Computed values

Within HSE06, Cs3Sc3Hf2S10 (Cm) is found to have a calculated least direct gap of 3.07 eV and a calculated band gap with spin-orbit coupling of 2.57 eV. Within G0W0 from r2SCAN, Sc2ZrO5 (Cmcm) is found to have a least direct gap by G0W0 from r2SCAN of 7.12 eV and an excess of the least direct gap over the band gap by G0W0 from r2SCAN of 0.15 eV. Within r2SCAN+rVV10, cesium nonachlorodibismuthate (P-3m1) is found to have a density of 4.08 g/cm³, an energy above competing phases of -10 meV/atom and a cohesive energy of 3.17 eV/atom. In the lab, Cs3Bi2Cl9 (Pnma) shows a density of 3.848 g/cm³ (298 K). Within PBE, Nb4PN2Cl2 (R3m) is found to have a volume of 17 Å³ per atom. Within r2SCAN, NaMgVO4 (Cmcm) is found to have a static dielectric constant of 13. Rb4Br (P-3m1) was studied in optB86b-vdW, where its volume equals 67 Å³ per atom. Sn2SiSF6 (P1) was studied in r2SCAN+rVV10, where its volume equals 17 Å³ per atom. Within r2SCAN, HfZrAu (I4mm) is found to have a density of 12.45 g/cm³, an energy above competing phases of -5 meV/atom, a cohesive energy of 5.62 eV/atom and a states at Fermi level of 0.37 per eV per atom. Within r2SCAN+rVV10, Rb3Cu3P2 (R-3m) is found to have a volume of 25 Å³ per atom. Within r2SCAN, Pb4MgIn2O8 (P-1) is found to have an electronic permittivity of 7.28, a lowest optical vibration at Γ of 51 cm⁻¹ and a highest vibration at Γ, with the longitudinal shift of 613 cm⁻¹. La2MgZrO6 (P21/c) was studied in PBEsol, where its magnetic moment equals 0.0 μB per atom. Within r2SCAN, Nb4MoSb4 (I4/m) is found to have a spin polarisation of the current, negative for the minority spin of 0.0 %, a lowest plasma frequency of any direction of 1.64 eV, a highest plasma frequency of any direction of 2.67 eV, a resistivity times mean free path of 31.0 10⁻¹⁶ Ω m², a resistivity times mean free path, along the best axis of 25.0 10⁻¹⁶ Ω m² and a resistivity times mean free path, along the worst axis of 59.4 10⁻¹⁶ Ω m². Within r2SCAN+D4, CdSb2S4 (C2/m) is found to have a formation energy of -0.4 eV per atom. Within r2SCAN, BNT (P4mm) is found to have a density of 5.57 g/cm³ and a cohesive energy of 5.62 eV/atom. Experimentally, Na0.5Bi0.5TiO3 (alloy, rhombohedral perovskite, R3c) has a density of 6.01 g/cm³ (ceramic, X-ray density, powder XRD Rietveld). rhombohedral double perovskite Ba2BiTaO6 was studied in DD-RSH-CAM with spin-orbit coupling, where its calculated excess of the least direct gap over the band gap by DD-RSH-CAM equals 0.03 eV. Ti5O9(OH)2 (C2) was studied in r2SCAN, where its density equals 3.67 g/cm³ and its cohesive energy equals 6.21 eV/atom. Within PBEsol, Zr2NbP3 (P6_3/mmc) (wavelength: 633, thickness: 10) is found to have a yellowness b* of 4, a chroma C* of 4, a share of sunlight that a flat surface absorbs of 40 %, a transmittance of daylight through a film 10 nm thick of 29 %, a width of the hyperbolic range of photon energy of 0.00 eV and a contrast of the reflectance between polarisations at 633 nm of 15 points. InSn4 (Cmmm) was studied in r2SCAN, where its share of sunlight that a flat surface absorbs equals 15 %, its plasmonic quality −ε1/ε2 at 532 nm equals 1.85, its reflectance at 532 nm equals 86 %, its transmittance of daylight through a film 10 nm thick equals 11 %, its contrast of the reflectance between polarisations at 532 nm equals 5 points and its ratio of the second-greatest to the greatest of the three principal plasma energies equals 0.97. AgZn2AlTe4 (Pmn21) (temperature: 300, mass of: Al, mass: 114.8) was studied in Boltzmann equation in PET-MAD, on a structure that the potential relaxed and DFT didn't, with Al's mass set to 114.8, where its share of the lattice thermal conductivity that is tunnelling between modes at 300 K by the Boltzmann equation in a learned potential, with one element's mass changed equals 2 %, its share of the heat-carrying phonons' scattering that is by four-phonon collisions at 300 K by the Boltzmann equation in a learned potential, with one element's mass changed equals 19 % and its free path beyond which half of the heat is carried at 300 K by the Boltzmann equation in a learned potential, with one element's mass changed equals 189.3 nm. Ra2CaBr6 (P-62m) was studied in r2SCAN+rVV10, where its density equals 5.56 g/cm³, its energy above competing phases equals 23 meV/atom and its cohesive energy equals 4.02 eV/atom. Ba2ZnTeO6 (C2/m) (temperature: 300) was studied in Boltzmann equation in r2SCAN, where its mean lattice thermal conductivity at 300 K by the Boltzmann equation in r2SCAN equals 1.30 W/(m K). Ca2AlNbO6 (R-3) (window: 700 1400) was studied in PBEsol, where its strongest Raman line between 700 and 1400 cm⁻¹ equals 832 cm⁻¹, its scattering efficiency of the strongest Raman line between 700 and 1400 cm⁻¹ equals 366.8 10⁻⁹ per cm and steradian, its scattering efficiency of all the Raman lines between 700 and 1400 cm⁻¹, longitudinal ones aside equals 366.8 10⁻⁹ per cm and steradian, its share of the strongest Raman line between 700 and 1400 cm⁻¹ in the spectrum's area equals 41 % and its highest vibration at Γ, without the longitudinal shift equals 832 cm⁻¹. Hg2CrO4 (P2/c) was studied in HSE06, where its calculated least direct gap equals 2.47 eV. Within r2SCAN, Bi2SeCl (R-3m) is found to have a complexity factor with 10²⁰ holes per cm³ at 300 K of 8.2 and a Seebeck coefficient without doping at 300 K on which both models of scattering agree of 25 μV/K. SbOF (P212121) was studied in r2SCAN+D4, where its density equals 5.21 g/cm³. CeMoBO6 (P2_1/c) was studied in r2SCAN+U (remark: the magnetic order is undecided), where its magnetic moment equals 0.1 μB per atom. Cs3LaI4Br2 (P-4) was studied in r2SCAN, where its static dielectric constant equals 8. LaInO2 (R-3m) was studied in r2SCAN, where its formation energy equals -2.3 eV per atom. Within r2SCAN, iridium monophosphide (P2_1/c) (no spin) is found to have a volume of 15 Å³ per atom. Within DD-r2SCANH with spin-orbit coupling, KBaTaO4 (I4mm) is found to have an excess of the least direct gap over the band gap by DD-r2SCANH of 0.26 eV. Within HSE06, lead sulfocyanate (C2/c) is found to have a calculated band gap of 3.5 eV. Within r2SCAN, α-manganese monotelluride (P6_3/mmc) is found to have an electron effective mass of 0.76 electron masses.